Computed values

Formula  Space group  Case  Method  Result
CsZr3Bi5  P6/mmm  -  r2SCAN+rVV10  formation energy -0.42 eV/atom
RbSr2NCl2  P-3m1  -  r2SCAN+rVV10  shear modulus 25 GPa; Young's modulus 62 GPa
Co2Pd2Pt  I4/mmm  -  DFT (r2SCAN)  density 12.86 g/cm³; cohesive energy 4.73 eV/atom; states at Fermi level 0.678 per eV per atom
Pb2TeO6  P312  -  r2SCAN+rVV10  net magnetic moment 0.00 μB/atom
Hg10GeTcSe4S8  P1  (1-21) surface  r2SCAN+rVV10  surface energy 0.34 J/m2
BaB2O4 (BBO)  R-3  -  r2SCAN+rVV10  net magnetic moment 0.00 μB/atom
GeSb4Te4  P-3m1  -  r2SCAN+D4  formation energy -0.07 eV/atom
ZrWMn  Imma  -  DFT (r2SCAN)  net magnetic moment 0.00 μB/atom
Hf2N2Te  Immm  carriers: holes  hybrid DFT (HSE06)  hole mass in HSE06, in the lightest direction 0.31 mₑ; hole mass in HSE06, in the heaviest direction 29.36 mₑ; assured density-of-states mass of the holes in HSE06 1.28 mₑ; complexity factor of the holes in HSE06 5.7; assured complexity factor of the holes in HSE06 3.7; least vertical distance from the holes' band to the next, near its edge, in HSE06 0.85 eV
LaCoGe2  Cmcm  -  DFT (r2SCAN)  net magnetic moment 0.00 μB/atom
BaGdCo3B3F  P4/nmm  -  DFT (r2SCAN)  shear modulus 71 GPa; Young's modulus 178 GPa
ZnGeO3  P3112  -  DFT (r2SCAN)  volume 10.4 Å³/atom
Cu4Si4As4SeS3  Pm  -  hybrid DFT (HSE06)  volume 19.7 Å³/atom
Rb4Ta5W10N20  Amm2  -  DFT (r2SCAN)  formation energy -0.73 eV/atom
Cu2HgGeSe2S2  C2  -  DFT (r2SCAN)  formation energy -0.34 eV/atom
Zn4In  Cmcm  -  DFT (r2SCAN)  density 7.43 g/cm³; energy above competing phases 69 meV/atom; cohesive energy 1.59 eV/atom; states at Fermi level 0.32 per eV per atom
YSn4Te2  P-3m1  -  DFT (r2SCAN)  volume 36.7 Å³/atom
Bi3In3Se8  R-3m  -  r2SCAN+rVV10  density 6.35 g/cm³; energy above competing phases 89 meV/atom; cohesive energy 3.12 eV/atom; states at Fermi level 0.21 per eV per atom
YAuTe2  Cm  -  HSE06 with spin-orbit coupling  computed band gap 0.46 eV
Gd8AgGa7O24(10-1) surface  P21/c  -  DFT (r2SCAN)  surface energy 1.52 J/m2
Lu3Ti13C8  R-3m  -  DFT (r2SCAN)  density 5.93 g/cm³; energy above competing phases 123 meV/atom; cohesive energy 6.25 eV/atom; states at Fermi level 0.59 per eV per atom
Li2MgSe2  P42/nmc  -  r2SCAN+rVV10  volume 21.0 Å³/atom
PbPtF6  R-3  -  DD-r2SCANH with spin-orbit coupling  excess of the least direct gap over the band gap by DD-r2SCANH 0.49 eV
Zr5Ni2Pt3In3Sb2  C2  -  DFT (r2SCAN)  bulk modulus 133 GPa